DFT results

At the DFT-HSE06 level, Mg₅HgSe₄Te₂ (space group P3m1, No. 156) shows a volume of 29.1 Å³/atom.

At the vdW-DF-C09 level, PtSCl₂ (space group P1̄, No. 2) (+2.4% biaxial strain in the (100) plane) shows a volume of 21.5 Å³/atom.

At the DFT-PBEsol level, W₃MoNb₁₂ (space group I4/mmm, No. 139) (+1% biaxial strain in the (001) plane, other dimensions held) shows a density of states within about 0.4 eV of the Fermi level of 1.112 states/eV per atom, an energy relative to the unstrained cell of 4.090 meV/atom and a mean in-plane stress, positive in tension of 4.516 GPa.

At the DFT (LDA) level, CaCsP (space group P4/nmm, No. 129) shows an elastic constant C13 of 18.57 GPa, an elastic constant C33 of 44.53 GPa, an elastic constant C44 of 7.89 GPa, a Poisson's ratio (Hill average) of 0.291, a longitudinal speed of sound in a polycrystal of 3.594 km/s and a transverse speed of sound in a polycrystal of 1.952 km/s.